PbSc2HfO6 in R3 | HISS | average volume per atom: 12.9 Å3/atom
TiAu4 in I4/m, +1.6% (110) biaxial strain | mBEEF | E_strained − E_unstrained: 5.002 meV/atom | average in-plane stress (σxx + σyy)/2 (tensile > 0): 2.844 GPa
CsRb3Ca4As2Sb2 in I4mm | SevenNet-0+D3(BJ) (machine-learned potential) | bulk modulus K: 19 GPa
Sr4Sb2O in I4mm | DD-RSH-CAM+SOC | calculated Eg (direct): 1.639 eV